With RPBE//rev-vdW-DF2, we obtain for *Ir(CH2CHCH2)(CO)3 → *Ir(CO)3 + *CH2CHCH2 on Ir(111) (CH2CHCH2 precoverage 3.1 nm⁻²) (supercell area of 1.61 nm²) (remark: a bond is so stretched that an adsorbate may be little more than its pieces; a ligand is bound by another atom than usual; the barrier may be far too high, as the path may not begin at the reactant's lowest pose; the reactant is unbound in this method, so this means little) an Ea from the adsorbed reactant of 0.69 eV.

Calculations on the gas-phase oxidative addition Rh(Me-amd)(CO) + CH3CH2I → Rh(Me-amd)(C2H5)I(CO) (Me-amd: N,N'-dimethylacetamidinate) with PBE0-D3(BJ)//ωB97X-D3(BJ) (remark: the same calculation in ωB97M-V missed its lab check on activation energies; backside and radical paths weren't searched) yield a ΔH‡(298 K) relative to separated reactants on the singlet surface of -48.6 kJ/mol.

With ωB97M-V//ωB97X-D3(BJ), we obtain for the gas-phase abstraction Ru(acac)3 + CH3 → Ru(CH3C(O)CHC(CH2)O)(acac)2 + CH4 (acac: acetylacetonate) (remark: this method missed its lab check on activation energies) an enthalpy barrier at 298 K with respect to the free reactants on the triplet potential energy surface of 35.7 kJ/mol.

With r2SCAN on r2SCAN+rVV10 geometries, we obtain for intact adsorbed Si(nPr)(OMe)3 on Ru(0001), with a quarter layer of O in hcp hollows (2×2) (coverage 0.57 per nm²) a work function Φ of the adsorbate/substrate system of 4.32 eV.

Calculations on the reaction Rh(MeCp)(chd)* → Rh(cyclo[C(CH2)CHCHCHCH])(chd)* + H* on Rh(211) precovered with 7.9 NH per nm² (1.78 nm² cell, chd: 1,3-cyclohexadiene) with harmonic transition-state theory on r2SCAN+rVV10//rev-vdW-DF2 (remark: the same calculation in rev-vdW-DF2 missed its lab check on clean surfaces' barriers; the slab's lower magnetic state isn't used; may be too fast, as any rise to the separated fragments isn't counted) yield a log10 of the forward rate constant in s⁻¹ at 200 °C of -2.6, a log10 of the forward rate constant in s⁻¹ at 300 °C of -0.1, a log10 of the forward rate constant in s⁻¹ at 400 °C of 1.6 and a log10 of the unblocked reaction probability per gas-surface encounter at 300 °C (no blocking by the layer) of -7.3.

With optB88-vdW//rev-vdW-DF2, we obtain for the reaction RuF5* → RuF4* + F* on Ru/Si-terminated CsCl-type RuSi(110) precovered with 6.2 Cl per nm² (0.97 nm² cell) (remark: the same calculation in rev-vdW-DF2 missed its lab check on clean surfaces' barriers; the surface itself rearranges; an adsorbed state may be short-lived; the saddle has no imaginary mode on a rigid slab; the search may have missed a lower arrangement of the layer) an Ea from the adsorbed reactant of 0.04 eV.

With ωB97M-V//r2SCAN+rVV10, we obtain for the reaction Sn* + 4 F* + Zn(C2H5)2(g) → Sn vacancy + SnF3(C2H5)(g) + ZnF(C2H5)(g) at a top Sn atom (originally bonded to 5 O and 1 F) on fluorinated rutile SnO2(110), with 9.3 F per nm² (1.29 nm² cell) (remark: r2SCAN+rVV10 missed its lab check on which materials etch; sensitive to the slab's thickness) an overall ΔE per removed atom of 4.94 eV.

With PBEsol on r2SCAN geometries, we obtain for V migration by the interstitial mechanism in MoSi2 (I4/mmm) (remark: not checked against measurements) an activation energy for migration within the (001) plane of 0.69 eV and a 3D migration barrier of 1.95 eV.

Calculations on the band of the O-H stretch of weakly hydrogen-bonded OH bonded to Si (the lower in wavenumber of 2 such; one mode per cell) at the reacting site before the step Zr-O-H* + HfCl4 → Zr-O-HfCl3* + HCl (earlier: ZrCl4 binds at O-H and loses Cl as HCl, then H2O replaces the grafted group's Cl with OH, releasing HCl (three times)) on α-cristobalite SiO2(101) with 4.9 single silanols per nm² (1.6 nm² cell) with rev-vdW-DF2 yield a mean bond distance of the stretching bonds of 0.981 Å.

Calculations on the gas-phase ion-pair formation e⁻ + Ni(Me-amd)2 → Ni(Me-amd)⁺ + Me-amd⁻ + e⁻ (Me-amd: N,N'-dimethylacetamidinato) with r2SCAN-D4//ωB97X-D3(BJ) (remark: not checked against measurements) yield an Eth (thermochemical, 0 K) of 8.36 eV.

With HSE06-D3(BJ)//r2SCAN+rVV10, we obtain for the etch step I(g) → I (on its neighbour Ge), with the surface's Ge-Ge (the named bond) parted, and Ge-H formed (the first reaction of I• near the Ge-Ge dimer bond of (*Ge)2(*GeH)GeI) on Ge(100)-(2×1):H with one H on each dimer atom (1.28 nm² supercell) (remark: not checked against measurements; its electronic state is in doubt; the radical is already chemically bound; without the halogen atom's spin-orbit coupling) an E_ads before reaction (negative = bound) of -0.79 eV.

With r2SCAN on HSE06 geometries, we obtain for an osmium-on-hafnium substitution in monoclinic hafnium dioxide (charge +2, spin 1, about C1 symmetry, nucleus: Os with 7 O at 1.88 to 2.09 Å, part of the defect and with the most spin) a net spin within the atom's Voronoi cell of 1.269 electrons.

Calculations on a Ga atom (bonded to 5 O; 2.96 Å from the defect) at an O vacancy (charge +2; the missing O was bonded to 3 Ga and 1 Zn; nearest metals Ga at 1.9 Å, Ga at 2.3 Å, Zn at 2.5 Å, Ga at 2.8 Å and Ga at 3.0 Å) in gallium zinc oxide (amorphous, 5 Ga per 1 Zn) with DFT (r2SCAN) (remark: such values missed their lab check; a learned potential made the glass; includes a lasting rearrangement of the glass) yield a NQCC C_Q for Ga-71 of -14.1 MHz and an asymmetry parameter of the nuclear quadrupole interaction of 0.85.

With DFT (r2SCAN), we obtain for a Zn atom (bonded to 5 O; 3.54 Å from the defect) at interstitial H (charge +1; as a hydroxyl; nearest metals Zn at 2.4 Å, In at 2.7 Å, In at 2.7 Å, In at 2.8 Å and Zn at 2.9 Å) in amorphous indium gallium zinc oxide with an atomic ratio of In:Ga:Zn = 2:1:2 (remark: not checked against measurements; a learned potential made the glass; without the cell's charged background, about 0.2 eV higher per unit of positive charge; with the core hole its sign may differ) an initial-state Zn 1s core-level shift (CLS) from the mean Zn binding energy in the defect-free film of -0.10 eV and an initial-state Zn 1s core-level binding energy shift relative to the same atom in the defect-free structure of -0.01 eV.

With hybrid DFT (HSE06), we obtain for the complex formed by a fluorine-on-oxygen substitution and a germanium-on-zirconium substitution in baddeleyite (zirconium oxide) (charge 0, spin 1/2, on the O site with 3 Zr at a mean 2.09 Å, about C1 symmetry, nucleus: Zr with 7 O at 2.06 to 2.28 Å, 3.74 Å from the atom with the most spin) (remark: this charge is never the stable one; the isotropic part lacks core polarization) an axial hyperfine parameter b of ⁹¹Zr (defined by A∥ = a + 2b) of -0.66 MHz.

With DFT (r2SCAN), we obtain for Pt at the coincidence interface of Ru(0001) with bcc Ta(110) (solute coverage 1 atom per 0.76 nm², 6:5 coincidence cell, 19.5° rotation, Ta strained 0.2% and -1.8%) (remark: not checked against measurements; an idealized interface, with no sites tried inside the Ta; the conductor would break within itself first) a free-surface segregation energy of a solute from a substitutional site in bulk Ru to the Ru fracture surface (negative if bound) of -0.71 eV.

Calculations on an O atom (bonded to 2 Ga and 1 Zn; 2.60 Å from the defect) at interstitial H (charge -1; as a hydroxyl; nearest metals Ga at 2.4 Å, Ga at 2.5 Å, Ga at 2.6 Å, Ga at 2.8 Å and Zn at 3.0 Å) in gallium zinc oxide (amorphous, 2 Ga per 1 Zn) with DFT (r2SCAN) (remark: not checked against measurements; a learned potential made the glass; metals trap two of the electrons; includes a lasting rearrangement of the glass; without the cell's charged background, about 0.2 eV higher per unit of positive charge; with the core hole its sign may differ) yield an initial-state O 1s core-level shift (CLS) from the mean O binding energy in the defect-free film of 0.01 eV and an initial-state O 1s core-level binding energy shift relative to the same atom in the defect-free structure of -0.41 eV.

Calculations on a 6-atom Co cluster on bare rutile TiO2(110) (lowest form found, unreacted with the surface) with r2SCAN+rVV10 (remark: this method missed its lab check; depends on the slab's thickness) yield a mean adsorption energy per atom relative to free atoms (positive = exothermic) of 3.35 eV.

Calculations on Mg migration by the vacancy mechanism in PtAl2 (Fm-3m) (on Al's site, paired with a vacancy of Al, rich limits set by the pure elements or spontaneous vacancies, ignoring other compounds) with optB86b-vdW on r2SCAN geometries (remark: the same calculation in r2SCAN missed its lab check; diffusion in real samples may be far faster) yield an activation energy for diffusion including vacancy formation in the platinum-rich limit of 1.83 eV and an activation energy for diffusion including vacancy formation in the aluminum-rich limit of 3.16 eV.

With r2SCAN+rVV10, we obtain for a short-circuited Pt(001)/BaTiO3(001)/Pt(001) capacitor with a tetragonal P4mm film (17 cation layers ending in BaO, under -3% biaxial strain, fcc Pt electrodes coherently strained to the film, ideal abrupt interfaces, single-domain, layers numbered in the direction of P) (remark: not checked against measurements) an avg. cation Bader charge, cation plane no. 1 of 1.52 e, an avg. cation Bader charge, cation plane no. 2 of 2.25 e, an avg. cation Bader charge, cation plane no. 3 of 1.56 e, an avg. cation Bader charge, cation plane no. 4 of 2.26 e, an avg. cation Bader charge, cation plane no. 5 of 1.56 e and an avg. cation Bader charge, cation plane no. 6 of 2.26 e.

With HSE06 on r2SCAN geometries, we obtain for an O atom (bonded to 2 In and 1 Zn; to 3 In and 1 Zn without the defect; 3.88 Å from the defect) at interstitial H (charge +1; as a hydroxyl; nearest metals Zn at 2.4 Å, Zn at 2.4 Å, In at 2.7 Å, In at 2.9 Å and Ga at 3.0 Å) in amorphous indium gallium zinc oxide with an atomic ratio of In:Ga:Zn = 3:1:1 (remark: such values missed their lab check; a learned potential made the glass; the sign means little, as η is near 1) a ¹⁷O QCC (C_Q) of -4.42 MHz.

Calculations on CH3C(CH2)CH2 adsorbed on the (10-11) facet of Ni2Al3 with Al as the terminating layer with optB88-vdW//rev-vdW-DF2 (remark: the same calculation in rev-vdW-DF2 missed its lab check) yield a formation energy relative to CH4(g) and H2(g) of 2.01 eV.

Calculations on a Ga atom (bonded to 4 O at 1.81 to 1.89 Å) (the 3rd highest in coupling of 3 such) in amorphous indium gallium zinc oxide with an atomic ratio of In:Ga:Zn = 2:3:1 (quenched, defect-free, sample ID 4) with LAK on r2SCAN geometries (remark: such values missed their lab check; a learned potential made the glass) yield a NQCC C_Q for Ga-71 of -21.1 MHz.

Calculations on vacancy-compensated N-doped ZrO2 (monoclinic, P21/c) with 3.12% N on anion sites and 1.56% vacancies on O sites (epitaxially matched to polar-phase (111) at +2% in-plane biaxial strain, oriented to minimize its own energy, Zr32O61N2 cell) with DFT (LDA) (remark: not checked against measurements) yield a total energy relative to the ferroelectric orthorhombic (Pca2_1) film of -12.7 meV per formula unit.

Calculations on diffusion of interstitial helium in tantalum metal (P42/mnm) with RPBE on rescaled r2SCAN geometries (remark: not checked against measurements) yield a diffusion barrier along [001] without ZPE correction of 0.49 eV and a migration energy Em along [001] including r2SCAN ZPE of 0.47 eV.

With HSE06-D3//r2SCAN+rVV10, we obtain for SiHMe3 adsorbed on bare hexagonal La2O3(0001) (coverage 0.83 per nm², intact) (remark: not checked against measurements; at best metastable, as a reacted form is lower in r2SCAN+rVV10) a binding energy to the surface (negative if bound) of -0.69 eV.

With hybrid DFT (HSE06), we obtain for interstitial C near the interface of nitrided SiO2 on 4H-SiC(11-20) (0.9 Å into the 4H-SiC from interface 2, bonded to 1 O at charge +2, bonded to 1 N + 3 Si at charge -2) (remark: one site in one model; this method missed its lab check; includes rebonding) a Franck–Condon level for 0 → -1 above the valence band top of 4H-SiC of 3.55 eV, an E_rel (q: 0 → -1, after the vertical transition) of 0.71 eV, a Franck–Condon level for -1 → 0 above the valence band top of 4H-SiC of 1.85 eV, an E_rel (q: -1 → 0, after the vertical transition) of 0.99 eV and a mass-weighted distortion ΔQ (0/-1) of 3.4 amu^½ Å.

Calculations on Mn on Ga's site next to interstitial F in wurtzite GaN (P63mc) (charge 0, spin 3/2, about Cs symmetry, nucleus: Ga with 4 N at 1.93 to 1.94 Å, 3.26 Å from the atom with the most spin, mean of 2 alike) with PBEsol on HSE06 geometries (remark: the isotropic part lacks core polarization) yield a ⁶⁹Ga isotropic hyperfine coupling of 27.3 MHz and an axial hyperfine coupling constant b of ⁶⁹Ga (with A∥ = a + 2b) of 1.90 MHz.

With hybrid DFT (HSE06), we obtain for an O atom (bonded to 1 O at 1.45 Å and 2 Zn at 2.15 to 2.17 Å; bonded to the added O; 5.4 Å into the amorphous InGaZnO4 from the interface) at interstitial O (charge 0; 5.3 Å into the amorphous InGaZnO4 from the interface) in a stack of amorphous Al2O3 film on amorphous InGaZnO4 (remark: one small model of the interface; includes a wider rearrangement of the stack) a ground-state intrinsic atomic orbital (IAO) charge on the oxygen atom of -0.61 e.

With rev-vdW-DF2, we obtain for additional F adatom on Al/Rh-terminated RhAl(110) already covered with 9.9 F per nm² (supercell area of 1.01 nm²) (remark: the surface itself rearranges; the layer rearranges into a lower form than its reference; the layer has a lower arrangement that the search missed; the search may have missed a lower arrangement of the layer; may include a further rebuilding of the surface) a d(F_ads–Al_surf), shortest of 1.83 Å.

With harmonic transition-state theory on optB88-vdW//rev-vdW-DF2, we obtain for the reaction Mo((CH3)3CN)2Cl2* → Mo((CH3)3CN)Cl2* + (CH3)3CN* on Mo(110) precovered with 9.1 CO per nm² (1.75 nm² cell) (remark: the same calculation in rev-vdW-DF2 missed its lab check on clean surfaces' barriers; the barrier may be far too high, as the path may not begin at the reactant's lowest pose; the surface itself rearranges; the layer rearranges into a higher form than its reference, and a lower one may exist; any barrier to entering the layer is left out; only an estimate, as no saddle converged; may be too fast, as any rise to the separated fragments isn't counted) a log10 of the unblocked reaction probability per gas-surface encounter at 300 °C (no blocking by the layer) of -1.2.

Calculations on N substituting for O, with extra H, close to the interface of amorphous Al2O3 with bixbyite-type In2O3(001) (in bixbyite In2O3, 7.2 Å from interface 1) with DFT (r2SCAN) (remark: one site in one model; shallow levels aren't counted; the passivant doesn't stay bonded at the defect; includes a wider rearrangement of the stack; its depth differs with its charge) yield a thermodynamically stable charge state q at EF = Ev of bixbyite In2O3 of 5 e.